{"formula": "Ca2Ge", "sg": "Pnma", "xc": "r²SCAN", "theoretical density [g/cc]": 3.04, "energy above the convex hull of competing phases [meV/atom]": -74, "cohesion energy [eV/atom]": 3.41}
{"formula": "F3KPb", "sg": "R3c", "xc": "r²SCAN", "theoretical density [g/cc]": 5.24, "energy above the convex hull of competing phases [meV/atom]": 9, "cohesion energy [eV/atom]": 3.94}
{"formula": "Sr2Mg(BO3)2", "sg": "C2/m", "xc": "r²SCAN", "theoretical density [g/cc]": 4.22, "energy above the convex hull of competing phases [meV/atom]": 8, "cohesion energy [eV/atom]": 6.20}
{"formula": "Mo5S13Ti2", "sg": "R3", "xc": "r²SCAN", "theoretical density [g/cc]": 4.56, "cohesion energy [eV/atom]": 4.88, "DOS at the Fermi level [per eV per atom]": 0.202}
{"formula": "CsSb4SnTa3", "sg": "P6/mmm", "xc": "r2SCAN+rVV10", "theoretical density [g/cc]": 8.06, "energy above the convex hull of competing phases [meV/atom]": -6, "cohesion energy [eV/atom]": 4.80, "DOS at the Fermi level [per eV per atom]": 0.21}
{"formula": "γ′-AlCu3", "xc": "r²SCAN", "theoretical density [g/cc]": 7.50, "energy above the convex hull of competing phases [meV/atom]": -2, "cohesion energy [eV/atom]": 4.02, "DOS at the Fermi level [per eV per atom]": 0.32}
{"formula": "Cs2PbF6", "sg": "P-3m1", "xc": "r²SCAN", "theoretical density [g/cc]": 5.44, "energy above the convex hull of competing phases [meV/atom]": -65, "cohesion energy [eV/atom]": 3.71}
{"formula": "VCoNi2", "sg": "Cmcm", "xc": "r²SCAN", "theoretical density [g/cc]": 8.66, "cohesion energy [eV/atom]": 4.83, "DOS at the Fermi level [per eV per atom]": 0.599}